Calculated properties

1. MoN (Pnma, No. 62), bromine interstitial, competing low-energy geometry, Br_N plus the kicked-out N in an off-lattice position, Br coordination: 6 Mo + 9 N, d(Br–nearest ideal N site) = 0.12 Å: RPBE on rescaled r2SCAN geometries (remark: not checked against measurements; the small cell strains the interstitial, raising its energy) energy above the r2SCAN ground-state configuration (Br coordinated by 6 Mo and 8 N, host N displaced from its lattice position, ZPE not included) 0.34 eV
2. TiSi2 (Fddd, No. 70), sulfur interstitial, competing low-energy geometry, S_Si plus the kicked-out Si in an off-lattice position, S coordination: 5 Ti + 7 Si, d(S–nearest ideal Si site) = 0.06 Å: PBEsol on rescaled r2SCAN geometries (remark: not checked against measurements; the lowest interstitial has a host atom off its site, which may take a high barrier to reach) energy above the r2SCAN ground-state configuration (S coordinated by 5 Ti and 4 Si, host Si displaced from its lattice position, ZPE not included) 0.06 eV
3. NiSi2 (Fm-3m, No. 225), hydrogen interstitial, competing low-energy geometry, H–Ni coordination number 1, d(H–nearest ideal Ni site) = 1.57 Å: RPBE on rescaled r2SCAN geometries (remark: not checked against measurements) energy above the r2SCAN ground-state configuration (H coordinated by 8 Si and 6 Ni, ZPE not included) 0.07 eV
4. TiSi (Pnma), interstitial Br, another low site, Br takes a site of Si and pushes that atom out, Br next to 5 Ti and 2 Si, host Si displaced off the lattice sites, 0.59 Å from the nearest ideal Si site: PBEsol on rescaled r2SCAN geometries (remark: not checked against measurements; the lowest interstitial has a host atom off its site, which may take a high barrier to reach; the small cell strains the interstitial, raising its energy) energy above the r2SCAN ground-state configuration (Br coordinated by 5 Ti and 2 Si, host Si displaced from its lattice position, ZPE not included) 0.03 eV
5. IrSi (Pnma, No. 62), phosphorus interstitial, competing low-energy geometry, P_Si plus the kicked-out Si in an off-lattice position, P coordination: 6 Ir + 2 Si, d(P–nearest ideal Si site) = 0.14 Å: PBEsol on rescaled r2SCAN geometries (remark: not checked against measurements; the lowest interstitial has a host atom off its site, which may take a high barrier to reach) energy above the r2SCAN ground-state configuration (P coordinated by 6 Ir and 2 Si, host Si displaced from its lattice position, ZPE not included) 0.11 eV
6. TaN (P-62m, No. 189), boron interstitial, other low-lying configuration, B substitutes for a kicked-out N, 1 N nearest neighbours, distorted N sublattice, 0.29 Å off the nearest ideal N site: PBEsol on rescaled r2SCAN geometries (remark: not checked against measurements) energy relative to r2SCAN's most stable site (B next to 1 N, host N displaced off the lattice sites), without zero-point energy -0.01 eV
7. Ta4N5 (I4/m), interstitial H, another low site, H next to 1 N, 1.22 Å from the nearest ideal N site: r2SCAN+rVV10 on rescaled r2SCAN geometries (remark: not checked against measurements) ΔE without ZPE vs. the lowest-energy r2SCAN site (H next to 1 N) 0.00 eV
8. Mo3Si (Pm-3n, No. 223), helium interstitial, another low-lying configuration, helium surrounded by 3 molybdenum and 1 silicon atoms, 1.66 Å from the nearest silicon position in the pristine host: r2SCAN+rVV10 on rescaled r2SCAN geometries (remark: not checked against measurements) energy above the r2SCAN ground-state configuration (He coordinated by 3 Mo and 2 Si, ZPE not included) 0.24 eV